compound	symmetry	functional	remark	energy of mixing from ScZnSn and ScCdSn in the P63/mmc structure [meV/atom]
Sn<sub>4</sub>CdZn<sub>3</sub>Sc<sub>4</sub>	Imm2	HSEsol	doubtful: the cell and its end members may not have kept one structure	7.833